Simulation summary

[r2SCAN on HSE06 geometries] beta-gallium oxide [C2/m, #12], Ti(Ga)–H(i) center, charge +1, spin 1/2, on the Ga site with 6 O at a mean 2.00 Å, about C1 symmetry, nucleus: Ga with 6 O at 1.93 to 2.09 Å, 3.04 Å from the atom with the most spin (remark: the isotropic part lacks core polarization; in a test radical the isotropic part was over 25% off the all-electron value): ⁶⁹Ga isotropic hyperfine coupling = 197 MHz, ⁶⁹Ga anisotropic hyperfine parameter b (A∥ = a + 2b) = 1.49 MHz